Within DFT-r2SCAN, Pd$_{4}$Au$_{3}$Al (I4/mmm) is found to have an rms group velocity of electrons at the Fermi energy of 8.00 10⁵ m/s, an intraband plasma frequency for a-axis polarisation of 4.36 eV, a plasma frequency for light polarized along b of 4.36 eV and an ω$_{p}$,c of 4.52 eV.
Within DFT-r2SCAN, CaPd$_{2}$Si (Pnma) is found to have an rms group velocity of electrons at the Fermi energy of 5.01 10⁵ m/s, an intraband plasma frequency for a-axis polarisation of 3.34 eV, a plasma frequency for light polarized along b of 4.28 eV and an ω$_{p}$,c of 3.37 eV.
niobium indium carbide MAX phase (P6$_{3}$/mmc) was studied in DFT-r2SCAN, where its rms group velocity of electrons at the Fermi energy equals 4.99 10⁵ m/s, its intraband plasma frequency for a-axis polarisation equals 4.66 eV, its plasma frequency for light polarized along b equals 4.66 eV and its ω$_{p}$,c equals 3.04 eV.
Within DFT-r2SCAN, eta-carbide W$_{4}$Ni$_{2}$C is found to have an rms group velocity of electrons at the Fermi energy of 3.42 10⁵ m/s, an intraband plasma frequency for a-axis polarisation of 3.58 eV, a plasma frequency for light polarized along b of 3.58 eV and an ω$_{p}$,c of 3.58 eV.